amorphous SiOₓ with x = 1.5 (modelled as Si44O66), reaction Si-Si + NH3 → Si-NH2 + H-Si of one molecule with one Si-Si bond, at one 2.42 Å bond picked for a low transition state, with the attacked Si bonded to 2 O and 2 Si, and the leaving Si to 2 O and 2 Si at angles of 102°, 111° and 117° to the bond, in the product
functional: r2SCAN+rVV10
remark: the glass is a bond-switching model
distance from the attacked Si to the leaving Si: 4.26 Å
distance from the attacked Si to the molecule's N: 1.69 Å
distance from the molecule's N to the transferred H: 4.81 Å
distance from the leaving Si to the transferred H: 1.49 Å

non-crystalline SiC hydrogenated to 42 at.% H (cell formula Si₄₀C₄₄H₆₀), reaction Si-Si + H2 → Si-H + H-Si of one molecule with one Si-Si bond, at one 2.49 Å bond picked for a low product, with the attacked Si bonded to 3 C and 1 Si, and the leaving Si to 1 H, 2 C and 1 Si at angles of 96°, 107° and 119° to the bond, in the product
functional: r2SCAN+rVV10
remark: the glass is a bond-switching model
distance from the attacked Si to the leaving Si: 3.85 Å
distance from the attacked Si to the molecule's attacking H: 1.47 Å
distance from the molecule's attacking H to the transferred H: 2.13 Å
distance from the leaving Si to the transferred H: 1.49 Å

silicon-rich hydrogenated amorphous silicon nitride (SiN:H) with 13% H (modelled as Si52N56H16), reaction Si-Si + HF → Si-F + H-Si of one molecule with one Si-Si bond, at one 2.41 Å bond picked as typical, with the attacked Si bonded to 1 H, 2 N and 1 Si, and the leaving Si to 3 N and 1 Si at angles of 107°, 110° and 111° to the bond, in the product
functional: r2SCAN+rVV10
remark: the glass is a bond-switching model
distance from the attacked Si to the leaving Si: 4.14 Å
distance from the attacked Si to the molecule's F: 1.58 Å
distance from the molecule's F to the transferred H: 4.32 Å
distance from the leaving Si to the transferred H: 1.48 Å

hydrogenated amorphous silicon (a-Si:H) containing 10% hydrogen (H₁₂Si₁₀₈ supercell), reaction Si-Si + HF → Si-F + H-Si of one molecule with one Si-Si bond, at one 2.45 Å bond picked for a low transition state, with the attacked Si bonded to 4 Si, and the leaving Si to 4 Si at angles of 102°, 114° and 118° to the bond, with the molecule beside it, before it reacts
functional: r2SCAN+rVV10
remark: a learned potential made the glass
distance from the attacked Si to the leaving Si: 2.44 Å
distance from the attacked Si to the molecule's F: 3.46 Å
distance from the molecule's F to the transferred H: 0.96 Å
distance from the leaving Si to the transferred H: 3.79 Å

amorphous SiOₓ with x = 1.75 (modelled as Si40O70), reaction Si-Si + HF → Si-F + H-Si of one molecule with one Si-Si bond, at one 2.37 Å bond picked for a low transition state, with the attacked Si bonded to 3 O and 1 Si, and the leaving Si to 3 O and 1 Si at angles of 107°, 110° and 112° to the bond, with the molecule beside it, before it reacts
functional: r2SCAN+rVV10
remark: the glass is a bond-switching model
distance from the attacked Si to the leaving Si: 2.36 Å
distance from the attacked Si to the molecule's F: 2.86 Å
distance from the molecule's F to the transferred H: 0.96 Å
distance from the leaving Si to the transferred H: 3.80 Å